Calculated properties

HSE06 on r2SCAN geometries predicts that heavily doped Ge (Fd-3m) with P substituting for 0.781% of the host atoms (3.4×10²⁰ cm⁻³) (neutral dopants on a regular lattice, r2SCAN cell of the dopant-free crystal, SOC off, L valley used for the CBM) (remark: not checked against measurements; the Fermi level is uncertain; the sampled k-points may miss some valleys) has a Fermi level position with respect to the conduction band edge (E_F − E_c) of 0.271 eV. rev-vdW-DF2 predicts that MoCl_ads + H_ads -> Mo_ads + HCl_ads on t-MoSi₂(112) (Si-terminated) (remark: this method puts whole depositions too far uphill) has a reaction energy with each species adsorbed separately of 2.38 eV.